| formula | case | theory | remark | activation energy E_a measured from the adsorbed state [eV] | barrier height measured from the separated reactants [eV] | E_a,rev (from adsorbed products) [eV] | effective activation barrier E_eff (maximum height of any state above any preceding state, desorption included) [eV] |
|---|---|---|---|---|---|---|---|
| α-cristobalite SiO2(101) with 4.9 single silanols per nm² | reaction Sn-O-H* + Ti(OMe)4 → Sn-O-Ti(OMe)3* + MeOH (next cycle's ligand exchange; following O-H* + SnCl4 → O-SnCl3* + HCl and then O-SnCl3* + H2O → O-SnCl2(OH)* + HCl and then O-SnCl2(OH)* + H2O → O-SnCl(OH)2* + HCl and then O-SnCl(OH)2* + H2O → O-Sn(OH)3* + HCl; the grafted Sn is bonded to one O and one OH of the surface), 1.63 nm² cell | HSE06-D3(BJ)//r2SCAN+rVV10 with a ωB97M-V cluster correction | r2SCAN+rVV10 missed its lab check on barriers; a lower path may exist; other bonds change too; the starting surface has a lower form | 0.86 | -1.16 | 0.38 | 1.53 |